{"compound": "cobalt pentlandite (Co9S8)", "system": "Mn_Co (6-fold site), 1/18 substitution", "method": "r²SCAN", "density of states within about 0.4 eV of the Fermi level [states/eV per atom]": 0.512}
{"compound": "VCr", "space_group": "Pm-3m, No. 221", "method": "PBEsol", "density of states within about 0.4 eV of the Fermi level [states/eV per atom]": 0.892}
{"compound": "Li2CuP", "space_group": "P6_3/mmc, No. 194", "system": "Cd_Li, 1/16 substitution", "method": "PBE", "density of states within about 0.4 eV of the Fermi level [states/eV per atom]": 0.097}
{"compound": "Ni3In2S2", "space_group": "R-3m, No. 166", "method": "r²SCAN", "density of states within about 0.4 eV of the Fermi level [states/eV per atom]": 0.442}
{"compound": "InLiO", "space_group": "P4/mmm", "system": "under -1.5% of biaxial strain in the (001) plane (on the ordered crystal's own axes)", "method": "PBEsol", "density of states within about 0.4 eV of the Fermi level [states/eV per atom]": 0.164}
{"compound": "AlB2-type titanium diboride", "space_group": "P6/mmm, No. 191", "system": "W_Ti, 1/8 substitution", "method": "PBE", "density of states within about 0.4 eV of the Fermi level [states/eV per atom]": 0.210}
{"compound": "TaMoS3Te", "space_group": "P3m1, No. 156", "system": "Vac_Ta⁰, 24-site supercell", "method": "PBE+D3(BJ)", "density of states within about 0.4 eV of the Fermi level [states/eV per atom]": 0.384}
{"compound": "Ta2NbN3", "space_group": "P-62c, No. 190", "method": "LDA", "density of states within about 0.4 eV of the Fermi level [states/eV per atom]": 0.114}
{"compound": "WPtS3Te", "space_group": "P3m1", "method": "LDA", "density of states within about 0.4 eV of the Fermi level [states/eV per atom]": 0.452}
{"compound": "face-centered cubic elemental silver", "system": "Pt_Ag, 1/27 substitution", "method": "LDA", "remark": "doubtful", "density of states within about 0.4 eV of the Fermi level [states/eV per atom]": 0.227}
{"compound": "Fe3CoPd4Ni4", "space_group": "Pmm2, No. 25", "method": "PBEsol", "density of states within about 0.4 eV of the Fermi level [states/eV per atom]": 0.845, "spin polarisation near the Fermi level [%]": -59.30, "largest spin moment on one atom [μB]": 3.086}
{"compound": "ZrN", "space_group": "P-3m1", "method": "PBEsol", "density of states within about 0.4 eV of the Fermi level [states/eV per atom]": 0.360}
{"compound": "MoAlB MAB phase", "space_group": "Cmcm", "system": "W substituting for Mo, 5.56% W", "method": "r2SCAN+D3(BJ)", "density of states within about 0.4 eV of the Fermi level [states/eV per atom]": 0.200}
{"compound": "TiPdGe", "space_group": "P-62m", "system": "Sn substituting for Ge (next to 6 Pd and 3 Ti), 1 in 9", "method": "MS2", "density of states within about 0.4 eV of the Fermi level [states/eV per atom]": 0.603}
{"compound": "ordered W0.5Mo0.5C", "space_group": "Pmm2, No. 25", "method": "PBE", "density of states within about 0.4 eV of the Fermi level [states/eV per atom]": 0.194}
{"compound": "Ta2NbWAl12", "space_group": "Pmmm", "system": "neutral Al vacancy (site 5 of 6), 32-atom cell", "method": "PBEsol", "density of states within about 0.4 eV of the Fermi level [states/eV per atom]": 0.244}